BaAu2SiSe4 (space group I222) was studied in r²SCAN+rVV10, where its κL along a at room temperature (BTE, r2SCAN) equals 1.62 W m⁻¹ K⁻¹, its lattice thermal cond. κ_latt ∥ b (T = 300 K, r2SCAN, Boltzmann eq.) equals 0.51 W m⁻¹ K⁻¹, its lattice thermal conductivity along [001] at room temperature obtained by solving the BTE with r2SCAN force constants equals 1.06 W m⁻¹ K⁻¹, its phonon mean-free-path at a normalised accumulated thermal conductivity of 0.5 at room temperature (Peierls–Boltzmann equation, r²SCAN) equals 10.4 nm, its direction-averaged phonon thermal conductivity of the isotopically pure crystal at room temperature from the Boltzmann transport equation with r2SCAN equals 1.07 W m⁻¹ K⁻¹ and its Γ_4ph/Γ_total of heat-carrying phonons at room temperature (r2SCAN, BTE) equals 13.5 %.